Calculated properties

Within r2SCAN+rVV10, an Al atom (bonded to 2 C and Cl, and to 3 W of the surface) of intact adsorbed AlMe2Cl on bare W(110) (coverage 0.88 per nm²) (remark: at best metastable, as a reacted form is lower) is found to have a d$_{min}$(Al–C) of 1.96 Å, a longest Al-C bond distance of 2.04 Å, a d(Al–Cl) of 2.33 Å, a closest Al–W contact distance to the surface of 2.74 Å, a largest Al(adsorbate)–W(surface) bond distance of 2.97 Å and a vertical position with respect to the top non-H surface atom prior to adsorption of 2.3 Å.

Within r2SCAN+rVV10, an Al atom (bonded to 3 C, and to O of the surface) of intact adsorbed AlMe3 on α-quartz SiO2(10-10) with 7.6 vicinal silanols per nm² (coverage 0.76 per nm²) is found to have a d$_{min}$(Al–C) of 1.97 Å, a longest Al-C bond distance of 1.98 Å, a bond length between adsorbate Al and surface O of 1.97 Å and a vertical position with respect to the top non-H surface atom prior to adsorption of 1.9 Å.